cubic Cd2Ca (Fd-3m) was studied in r²SCAN, where its calculated density equals 5.85 g/cm^3, its formation energy with respect to competing phases equals 21 meV/atom, its cohesive energy per atom equals 1.76 eV per atom and its D(EF) equals 0.48 per eV per atom.

Within r²SCAN, K3TbF6 (R3) is found to have a calculated density of 3.36 g/cm^3 and a formation energy with respect to competing phases of 40 meV/atom.

monoclinic Ga2Ra3Se6 (C2/c) was studied in r²SCAN+rVV10, where its calculated density equals 6.14 g/cm^3, its formation energy with respect to competing phases equals 2 meV/atom and its cohesive energy per atom equals 4.11 eV per atom.

Within r²SCAN, orthorhombic Ga2SrBa (Amm2) is found to have a calculated density of 4.49 g/cm^3, a formation energy with respect to competing phases of 45 meV/atom, a cohesive energy per atom of 2.83 eV per atom and a D(EF) of 1.06 per eV per atom.

orthorhombic In3I2Cl (Cmcm) was studied in r²SCAN+rVV10, where its calculated density equals 5.19 g/cm^3, its formation energy with respect to competing phases equals 17 meV/atom and its cohesive energy per atom equals 2.69 eV per atom.

Within PBE, trigonal SnGa3Ba2H3 (P3m1) is found to have a calculated density of 5.37 g/cm^3, a formation energy with respect to competing phases of 1 meV/atom, a cohesive energy per atom of 2.88 eV per atom and a D(EF) of 0.01 per eV per atom.

Within r²SCAN, monoclinic AuLi2PS4 (C2) is found to have a calculated density of 3.69 g/cm^3, a formation energy with respect to competing phases of 87 meV/atom and a cohesive energy per atom of 3.44 eV per atom.

Experiment gives NbP (I41md) a density of 6.5 g/cm³ (tetragonal, 298 K). Within r²SCAN, tetragonal NbP (I4_1md) is found to have a calculated density of 6.44 g/cm^3, a formation energy with respect to competing phases of -166 meV/atom, a cohesive energy per atom of 6.02 eV per atom and a D(EF) of 0.05 per eV per atom.

When RhSi (Pm-3m) is measured, the density is 8.4 g/cm³ (B2, X-ray density). RhSi (Pm-3m) was studied in PBEsol, where its calculated density equals 8.50 g/cm^3 and its D(EF) equals 1.02 per eV per atom.

B2 IrSc was studied in r²SCAN, where its calculated density equals 11.88 g/cm^3, its formation energy with respect to competing phases equals -122 meV/atom, its cohesive energy per atom equals 6.70 eV per atom and its D(EF) equals 0.19 per eV per atom.

Within r²SCAN+rVV10, tetragonal InBa3Se4Cl (I4/mcm) is found to have a calculated density of 5.30 g/cm^3, a formation energy with respect to competing phases of 0 meV/atom and a cohesive energy per atom of 4.45 eV per atom.

orthorhombic PbSr3N (Pnma) was studied in r²SCAN, where its calculated density equals 5.40 g/cm^3, its formation energy with respect to competing phases equals 7 meV/atom, its cohesive energy per atom equals 3.36 eV per atom and its D(EF) equals 0.15 per eV per atom.

Within r²SCAN, OsTeS (P213) is found to have a calculated density of 10.46 g/cm^3 and a cohesive energy per atom of 4.68 eV per atom.

Within r²SCAN, orthorhombic BeIrSi (Pnma) is found to have a calculated density of 10.60 g/cm^3, a formation energy with respect to competing phases of 34 meV/atom, a cohesive energy per atom of 5.78 eV per atom and a D(EF) of 0.16 per eV per atom.

rhombohedral Y2P (R-3m) was studied in r²SCAN, where its calculated density equals 4.17 g/cm^3, its formation energy with respect to competing phases equals 64 meV/atom, its cohesive energy per atom equals 5.06 eV per atom and its D(EF) equals 0.80 per eV per atom.

rhombohedral Rb3CO3F (R3m) was studied in r²SCAN+rVV10, where its calculated density equals 3.80 g/cm^3 and its cohesive energy per atom equals 4.59 eV per atom.

Experimentally, YNi5 (P6/mmm) has a density of 7.76 g/cm³ (CaCu5 type, X-ray density from lattice constants). Within r²SCAN+rVV10, YNi5 (P6/mmm) is found to have a calculated density of 8.08 g/cm^3, a formation energy with respect to competing phases of -33 meV/atom, a cohesive energy per atom of 5.10 eV per atom and a D(EF) of 0.71 per eV per atom.

SrTe3 (P-421m) was studied in r²SCAN+rVV10, where its calculated density equals 5.96 g/cm^3, its formation energy with respect to competing phases equals 72 meV/atom and its cohesive energy per atom equals 3.31 eV per atom.

Within r²SCAN+rVV10, LiNbS2 (R3m) is found to have a calculated density of 4.34 g/cm^3, a formation energy with respect to competing phases of 14 meV/atom and a cohesive energy per atom of 5.15 eV per atom.

Within r²SCAN+D4, monoclinic Se2Cl2 (P2_1/c) is found to have a calculated density of 3.19 g/cm^3 and a formation energy with respect to competing phases of 34 meV/atom.

rhombohedral NiCa4O6 (R-3c) was studied in r²SCAN, where its calculated density equals 3.96 g/cm^3, its formation energy with respect to competing phases equals -9 meV/atom and its cohesive energy per atom equals 5.37 eV per atom.

Within r²SCAN, orthorhombic GaZn2NaO4 (Pmn2_1) is found to have a calculated density of 4.83 g/cm^3, a formation energy with respect to competing phases of 12 meV/atom and a cohesive energy per atom of 4.11 eV per atom.

Within r²SCAN, orthorhombic V3GeC (Cmcm) is found to have a calculated density of 6.63 g/cm^3, a formation energy with respect to competing phases of -3 meV/atom, a cohesive energy per atom of 5.64 eV per atom and a D(EF) of 0.55 per eV per atom.

Within PBEsol, BiSbS3 (P21/m) is found to have a calculated density of 5.83 g/cm^3.

Within r²SCAN, monoclinic RbSeO2F (P2_1/m) is found to have a calculated density of 3.53 g/cm^3, a formation energy with respect to competing phases of -33 meV/atom and a cohesive energy per atom of 3.62 eV per atom.

Within r²SCAN, SrIrH7 (P212121) is found to have a calculated density of 5.47 g/cm^3, a formation energy with respect to competing phases of -16 meV/atom and a cohesive energy per atom of 3.25 eV per atom.

N3Cl (Cmc21) was studied in r²SCAN+D4, where its calculated density equals 1.71 g/cm^3 and its formation energy with respect to competing phases equals 804 meV/atom.

Within r²SCAN, trigonal Nb6Mg3O11 (P-3m1) is found to have a calculated density of 5.66 g/cm^3, a formation energy with respect to competing phases of -18 meV/atom and a cohesive energy per atom of 6.43 eV per atom.

monoclinic Hg3O (C2/m) (NSP calculation) was studied in r²SCAN+rVV10, where its calculated density equals 12.52 g/cm^3, its cohesive energy per atom equals 1.44 eV per atom and its D(EF) equals 0.146 per eV per atom.

hexagonal ZnCd2K3Sb3 (P-62m) was studied in r²SCAN+rVV10, where its calculated density equals 4.37 g/cm^3, its formation energy with respect to competing phases equals 31 meV/atom and its cohesive energy per atom equals 2.20 eV per atom.

monoclinic Ti2TlRbO5 (Cm) was studied in r²SCAN, where its calculated density equals 5.24 g/cm^3, its formation energy with respect to competing phases equals 32 meV/atom and its cohesive energy per atom equals 5.61 eV per atom.

Within optB86b-vdW, monoclinic LiO2 (C2/m) is found to have a calculated density of 1.94 g/cm^3 and a formation energy with respect to competing phases of 144 meV/atom.